r2SCAN gives Sc6CdGaC2 [Fm-3m] a net moment of 0.0 μB/atom.
PBEsol gives monoclinic Th4CoPd14In [C2/m, #12] (remark: the magnetic order is undecided) a net moment of 0.0 μB/atom.
r²SCAN+rVV10 predicts that tetragonal CuInZrTe4 [P4/nmm, #129] has a net moment of 0.0 μB/atom.
r2SCAN gives hexagonal Mn3Fe2Al3 [P63/mcm, #193] a net moment of 1.8 μB/atom.
r²SCAN+U gives CeFeInCl6 [P42nm] (remark: the magnetic order is undecided) a net moment of 0.6 μB/atom.
r²SCAN+rVV10 gives monoclinic AgNiPS4 [C2, #5] a net moment of 0.0 μB/atom.
r²SCAN+rVV10 gives trigonal Fe2NbSb [P3m1, #156] (remark: the magnetic order is undecided) a net moment of 0.7 μB/atom.
r2SCAN predicts that monoclinic Ba3GaTiN4 [C2, #5] has a net moment of 0.0 μB/atom.